DFT results

Compound  Symmetry  Case  Theory  Remark  Result
reaction Ni(EtCp)2(g) + 2/3 Si3H8(g) → NiSi2(s) + 2 cyclo[C(CCH2)CHCHCHCH](g) + 17/3 H2(g)  -  -  ωB97M(2) with measured sublimation enthalpies and rev-vdW-DF2's formation energy of the solid  the same calculation in ωB97M-V missed its lab check  enthalpy change of the reaction at 298 K 4.54 eV
lone cobalt atom on a free-standing one-layer 1T-SnS<sub>2</sub> membrane with two S vacancies, one in each face and as near each other as possible  -  -  RPBE on r2SCAN+rVV10 geometries  not checked against measurements  through-sheet diffusion barrier from where the atom lands 1.64 eV
Si(100)-(2×1), with one H on each dimer atom  -  B2H6 adsorbed, 1.18 nm² cell  transition-state theory on HSE06-D3(BJ)//r2SCAN+rVV10  not checked against measurements  log10[k<sub>des</sub>,mol (s⁻¹)] at 150 °C 12.6; log10[k<sub>des</sub>,mol (s⁻¹)] at 250 °C 13.0
the reaction BCl* → B* + Cl* on Rh(211)  -  -  harmonic transition-state theory on r2SCAN+rVV10//rev-vdW-DF2  the same calculation in rev-vdW-DF2 missed its lab check on barriers; the slab's lower magnetic state isn't used  200 °C forward rate constant, log10(k/s⁻¹) 10.1; 300 °C forward rate constant, log10(k/s⁻¹) 10.5; 400 °C forward rate constant, log10(k/s⁻¹) 10.8; log10 of the reverse rate constant in s⁻¹ at 300 °C, per site at unit coverages 4.3
an adatom of Si on free-standing monolayer 2H-MoTe2  -  -  HSE  the same atoms are lower as another defect; such sites, shapes and spins missed their lab check  net spin magnetic moment (q = +2) 0.0 Bohr magnetons; d<sub>min</sub>(Si–Te) in charge state +2 2.61 Å; perpendicular height of the Si atom above the sheet's outermost atomic plane for q = +2 1.40 Å; Bader net charge on silicon in charge state +2 0.59 e; d<sub>min</sub>(Si–Te) in charge state +1 2.58 Å; perpendicular height of the Si atom above the sheet's outermost atomic plane for q = +1 1.41 Å
polar orthorhombic (Pca21) Hf0.75Zr0.25O2 with Sr on 3.12% of the cation sites and compensating vacancies on 1.56% of the O sites  -  stress-free, one quasi-random Hf23Zr8SrO63 cell  r2SCAN+rVV10  -  ECN of O 3.4; mean bond length at O sites 2.133 Å
polar orthorhombic HfO<sub>2</sub>  No. 29  substitutional Ag impurity at the Hf site (AgHf)  r2SCAN with HSE06 band edges  less sure for a partly filled d or f shell; the host's gap may be too narrow  transition level ε(0/1−) measured from the VBM 1.34 eV; transition level ε(0/1−) measured down from the CBM 4.74 eV; transition level ε(1−/2−) measured from the VBM 2.00 eV; transition level ε(1−/2−) measured down from the CBM 4.08 eV; transition level ε(2−/3−) measured from the VBM 3.03 eV; transition level ε(2−/3−) measured down from the CBM 3.06 eV
near-interface V_O, SiO<sub>2</sub> on Si-strained Si<sub>0.5</sub>Ge<sub>0.5</sub>(001)  -  0.7 Å into the amorphous SiO2 from interface 2, at a site bonded to 2 Si  HISS  one site in one model; shallow levels aren't counted  stable charge from the valence band maximum to the conduction band minimum of Si<sub>0.5</sub>Ge<sub>0.5</sub> 0.00 e
4H-CSi  No. 186  vacancy–H defect pair (V<sub>C</sub>–H<sub>i</sub>), 4H polytype, charge +3, C1 but nearly Cs symmetry, local vibrational mode: the only one  r²SCAN  may lie within the host's longitudinal optical band  wave number within the harmonic approximation 990 cm^-1
amorphous InGaZnO_x (In/Ga/Zn molar ratio 2/1/1)  -  O atom (bonded to 2 In and 2 Zn at 2.07 to 2.18 Å), defect-free, quenched sample 5  r²SCAN  such values missed their lab check; a learned potential made the glass  ¹⁷O quadrupole coupling C_Q (eQV_zz/h) -3.42 MHz; η (EFG) 0.62
amorphous In-Ga-Zn oxide (In:Ga:Zn = 1:1:2)  -  Ga atom (bonded to 4 O; 3.59 Å from the defect) at an O vacancy (charge 0; the missing O was bonded to 1 In, 1 Ga and 1 Zn; nearest metals Ga at 1.4 Å, In at 1.8 Å, Zn at 2.4 Å, Zn at 3.2 Å and Zn at 3.3 Å)  r²SCAN  such values missed their lab check; a learned potential made the glass  ⁷¹Ga quadrupole coupling C_Q (eQV_zz/h) -18.3 MHz; η (EFG) 0.68
gas-phase reaction Al(CH3CH(CH2)CH3)2Cp → Al(CH3CH(CH2)CH3)2 + Cp  -  -  ωB97M(2)//PBE0-D3(BJ)  not checked against measurements  heat of reaction, ΔH, at 298 K 348.5 kJ mol⁻¹
WF<sub>3</sub>(OH) → WF<sub>2</sub>(OH) + F (gas phase)  -  -  ωB97M-V//ωB97X-D3(BJ)  not checked against measurements; a ground state's spin is unsure  bond dissociation energy at 0 K 5.57 eV
Si<sub>27</sub>C<sub>18</sub>O<sub>45</sub>H<sub>54</sub> supercell representing low-k OSG (SiCOH) with 2 terminal methyls per 3 Si  -  reaction Si-CH3 + HBr → Si-Br + CH4 of one molecule with one Si-CH3 bond, at one 1.85 Å bond picked for a low transition state, with the attacked Si bonded to 3 O and 1 C, and the leaving C to 3 H and 1 Si at angles of 110°, 111° and 112° to the bond  transition-state theory on r2SCAN+rVV10  not checked against measurements; the glass is a bond-switching model; may be several orders of magnitude too high; no tunnelling or back reaction  log10 of the reaction rate constant k in s⁻¹ at 25 °C, starting from the molecular precursor state beside the bond -14.2; log10 of the reaction rate per bond in s⁻¹ at 25 °C, in equilibrium with the gas at 1 bar -16.1
slab of orthorhombic Hf<sub>0.5</sub>Zr<sub>0.5</sub>O<sub>2</sub> between the (001) faces of two tungsten electrodes, with a further 6.0 O atoms per square nanometre  -  O atom (bonded to 1 Hf at 2.09 Å and 2 W at 2.09 to 2.14 Å; 1.4 Å outside the electrode's outer plane that the polarization points away from) in a stack  r2SCAN ΔSCF  atoms' shifts narrowly missed their lab check; one small model of the interface; the stack has a lower, rebuilt form; the oxide's binding energies are probably too high  Fermi-level-referenced O 1s binding energy (calibrated with one measured line) 530.29 eV
Si<sub>0.5</sub>Ge<sub>0.5</sub>(100)-(2×1):H with one H per dimer atom  -  C atom (in C5H9O2; bonded to H and 2 C) of reacted acetylacetone (enol) (turned into C5H9O2 (with H from the slab, on Si)), coverage 0.82 per nm²  HSE06 ΔSCF on r2SCAN+rVV10 geometries  one random arrangement of the alloy; other products may be lower  C 1s binding energy (referenced to the vacuum level of the adsorbate-free surface, calibrated to one measured line) 288.37 eV